Calculated properties

- reaction Ir(C2H4)2(Cp)* + H* → Ir(C2H4)2* + CpH* on Ir(211) precovered with 5.5 H per nm², surface cell area 1.82 nm²: RPBE//rev-vdW-DF2 (remark: the clean surface was searched harder than the layer; an earlier saddle may be higher; the clean surface's cell may differ in width; the clean surface's value is doubtful) transition-state energy relative to that on the clean surface, both referenced to the gas phase 1.43 eV
- loss of one O atom from adsorbed RuOF4 to the Ru(0001) surface, leaving RuF4* and O*, at a fluorine precoverage of 11.8 atoms per nm², surface cell area 1.02 nm²: RPBE//rev-vdW-DF2 (remark: it binds differently on the clean surface) transition-state energy relative to that on the clean surface, both referenced to the gas phase 6.55 eV
- surface step Mo(C6H6)2* → Mo(cyclo[CCHCHCHCHCH])(C6H6)* + H* on an Mo(321) surface pre-dosed with 10.8 NH per nm², surface cell area 1.67 nm²: rev-vdW-DF2 (remark: this method missed its lab check on clean surfaces' barriers; the clean surface was searched harder than the layer; it binds differently on the clean surface) transition-state energy relative to that on the clean surface, both referenced to the gas phase 5.01 eV
- reaction Rh(hfac)(CO)2* → Rh(hfac)(CO)* + CO* on Rh(211) precovered with 1.1 hfac per nm², 1.78 nm² cell, hfac: hexafluoroacetylacetonate: r2SCAN+rVV10//rev-vdW-DF2 (remark: the same calculation in rev-vdW-DF2 missed its lab check on clean surfaces' barriers; the slab's lower magnetic state isn't used; it binds differently on the clean surface) transition-state energy relative to that on the clean surface, both referenced to the gas phase 0.42 eV